{"formula": "N on O's site in amorphous Ga-Zn oxide (Ga:Zn = 1:5)", "case": "at an O site originally bonded to Ga at 1.84 Å, Zn at 1.96 Å, Zn at 2.06 Å, Zn at 2.15 Å", "xc": "hybrid DFT (HSE06)", "remark": "a learned potential made the glass; not checked against measurements, and a related check on crystals missed; a single hole may be bound too weakly; one site in one model", "effective correlation energy U_eff [eV]": -0.01}
{"formula": "H⁻ production by DEA to gas-phase TaHCl₄ with TaCl₄ as the neutral fragment", "xc": "ωB97M-V//ωB97X-D3(BJ)", "remark": "not checked against measurements", "thermodynamic threshold energy at 0 K [eV]": 1.63}
{"formula": "gas-phase ligand-exchange TS for RhF₆ + AlCl₃ → RhClF₅ + AlCl₂F", "case": "quartet path, step 1 of 2", "xc": "ωB97X-D3(BJ)", "r_Rh–F (bond cleaved in the reaction) [Å]": 2.22, "Rh-F MBO (bond broken on reaction)": 0.26, "r_Al–Cl (bond cleaved in the reaction) [Å]": 3.82, "Al-Cl MBO (bond broken on reaction)": 0.05, "d(Rh–Cl) for the bond formed by the reaction [Å]": 4.05, "Rh-Cl MBO (bond formed on reaction)": 0.00}
{"formula": "gaseous Ir(CO)4", "xc": "ωB97M-V//ωB97X-D3(BJ)", "ground-state spin degeneracy 2S+1": 2}
{"formula": "gas-phase reaction RuHI2 → RuI + HI", "xc": "r2SCAN-D4//PBE0-D3(BJ)", "remark": "not checked against measurements; the saddle lies below the separated products", "one-step enthalpic barrier at 298 K [kJ mol⁻¹]": 157.7}
{"formula": "wurtzite aluminium nitride", "case": "C_{N} defect, total spin moment of 2 μB in the +1 charge state and 1 μB in the 0 charge state", "xc": "DD-r2SCAN + one-dimensional multiphonon theory with HSE06 coupling", "remark": "from an extrapolated curve; such values missed their lab check badly, and real capture can be far faster", "direct multiphonon hole capture cross-section at 300 K, charge state 0 [cm²]": 7.2e-16}
{"formula": "SF₄Br⁻(g) → SF₃Br(g) + F⁻(g)", "xc": "ωB97M-V//ωB97X-D3(BJ)", "remark": "not checked against measurements", "dissociation energy D_0 [eV]": 3.01}
{"formula": "beta-carborundum", "case": "Rh_{C} defect, 1E20 defects/cc, defect charge +1, free-carrier scattering off", "xc": "r2SCAN + T-matrix and Boltzmann transport", "remark": "this method missed its lab check on dopants that give free carriers; the defect's scattering is probably a little low; may not be converged in the phonon mesh", "decrease in the lattice contribution to the thermal conductivity at 300 K [%]": 59, "extra thermal resistivity at T = 300 K [m K/kW]": 2.9}
{"formula": "gas-phase dissociative electron attachment e⁻ + AlCl2(Me-amd) → AlCl2⁻ + Me-amd", "case": "Me-amd: N,N'-dimethylacetamidinato", "xc": "r2SCAN-D4//ωB97X-D3(BJ)", "remark": "not checked against measurements", "thermodynamic threshold energy at 0 K [eV]": 2.96}
{"formula": "amorphous oxide with a metal composition of In:Ga:Zn = 2:1:3", "case": "Zn atom (bonded to 3 O; 3.29 Å from the defect) at interstitial H (charge -1; as H on metal; nearest metals In at 1.8 Å, In at 2.5 Å, In at 2.9 Å, In at 3.2 Å and Zn at 3.3 Å)", "xc": "DFT (r2SCAN)", "remark": "not checked against measurements; a learned potential made the glass; usually not the lowest form at this charge; without the cell's charged background, about 0.2 eV higher per unit of positive charge; with the core hole its sign may differ", "initial-state contribution to the Zn 1s binding energy shift from the average over Zn atoms in the defect-free film [eV]": 0.96, "initial-state zinc 1s core-electron binding energy minus that of the same atom without the defect [eV]": -0.28}
{"formula": "gas-phase oxidative addition RhCp(CO) + CH3OH → RhH(CH3O)Cp(CO)", "xc": "ωB97M-V//ωB97X-D3(BJ)", "Eckart κ(T) for the highest transition state at T = 100 °C": 2.2, "Eckart κ(T) for the highest transition state at T = 200 °C": 1.7, "Eckart κ(T) for the highest transition state at T = 300 °C": 1.4, "Eckart κ(T) for the highest transition state at T = 400 °C": 1.3}
{"formula": "InGaZnO₄ in the amorphous state", "case": "O atom (bonded to 1 In, 1 Ga and 2 Zn; 3.08 Å from the defect) at an O vacancy (charge 0; the missing O was bonded to 2 In, 1 Ga and 1 Zn; nearest metals In at 1.8 Å, Zn at 1.9 Å, Ga at 2.2 Å, In at 2.7 Å and Zn at 3.2 Å)", "xc": "DFT (r2SCAN)", "remark": "not checked against measurements; a learned potential made the glass; with the core hole its sign may differ", "initial-state contribution to the O 1s binding energy shift from the average over O atoms in the defect-free film [eV]": 0.06, "initial-state oxygen 1s core-electron binding energy minus that of the same atom without the defect [eV]": 0.05}
{"formula": "amorphous oxide with a metal composition of In:Ga:Zn = 4:2:3", "case": "In atom (bonded to 5 O; 1.92 Å from the defect) at an O vacancy (charge 0; the missing O was bonded to 2 In and 1 Ga; nearest metals Ga at 1.6 Å, In at 1.8 Å, In at 1.9 Å, In at 3.1 Å and Ga at 3.3 Å)", "xc": "LAK on r2SCAN geometries", "remark": "such values missed their lab check, which had only other elements; a learned potential made the glass", "¹¹⁵In NMR quadrupolar coupling parameter C_Q [MHz]": -124}
{"formula": "reaction Ru(cyclo[C(CH(CH3)2)CHCHC(CH2)CHCH])* → Ru* + cyclo[C(CH(CH3)2)CHCHC(CH2)CHCH]* on Ru(0001)", "xc": "harmonic transition-state theory on RPBE//rev-vdW-DF2", "log10 of the forward rate coefficient in s⁻¹ at 200 °C": 9.0, "log10 of the forward rate coefficient in s⁻¹ at 300 °C": 9.7, "log10 of the forward rate coefficient in s⁻¹ at 400 °C": 10.1, "log10 of the reverse rate coefficient in s⁻¹ per surface site at 300 °C, for unit coverages of the reacting species": 6.9}
{"formula": "SiHClI₂ → SiHI₂ + Cl (gas phase)", "xc": "r2SCAN-D4//ωB97X-D3(BJ)", "remark": "not checked against measurements", "0 K bond dissociation energy [eV]": 4.33}
{"formula": "aqueous conversion of [Ni(C2H4NO2)(OH)(H2O)3] (octahedral, triplet, ligand bound by 1 amine N and 1 carboxyl O) to [Ni(C2H4NO2)(OH)(H2O)4] (octahedral, triplet, ligand bound by 1 amine N)", "case": "balanced by liquid water; ligand, in any protonation state: glycinate", "xc": "r2SCAN-D4/SMD//B3LYP-D4 with no outer waters", "remark": "not checked against measurements", "Gibbs energy change under standard-state conditions at 25 °C [kJ mol⁻¹]": 26.6}